{"formula": "Ta2NbGe6", "sg": "C222", "xc": "r2SCAN meta-GGA", "density of electronic states g(E) within roughly 0.2 eV on either side of the Fermi level [states/eV per atom]": 0.375}